When S at the B position (S_B) in tetragonal Fe2B in I4/mcm, no. 140 (1 out of 8) is calculated with DFT (PBE), the density of states N(E) averaged over approximately EF ± 0.4 eV is 0.865 states/eV per atom, the spin polarization near EF is -13.86 %, the total magnetization of the cell is 26.32 μ_B and the highest spin moment of any atom is 1.822 μ_B.